DFT results

Compound, Symmetry, Theory, Remark, Formation energy [eV per atom]
SiSn, P6₃/mmc, DFT (LDA), -, 0.32
InGa₂Sb₃, P3m1, DFT-PBEsol, -, -0.07
LiBiHf₂O₆, P4/mmm, DFT-r2SCAN, -, -2.69
Sr₂PbZrO₆, Fm-3m, MS2, doubtful: it includes the strain energy of another functional's geometry, -2.61
KNa₇Ni₂O₆, C2/m, PBE+U, -, -1.37
AuMnSb, I-4m2, DFT (LDA), -, 0.25
La₂PbHfO₆, P4/mmm, DFT-PBE, doubtful: it includes the strain energy of another functional's geometry, -2.32
WMoS₄, P-6m2, DFT-PBE, doubtful: it includes the strain energy of another functional's geometry, -0.88
Cu2RhPt, P3m1, MACE-MPA-0 (machine-learned potential), -, 0.01
Mn₆Pt₅Ni, Pmmm, PET-OMat-S (machine-learned potential), -, -0.31
GaTaO₄, Pmc2₁, DFT-PBE, -, -2.34
Zn₂HfSnO₆, R3, rSCAN, doubtful: it includes the strain energy of another functional's geometry, -2.40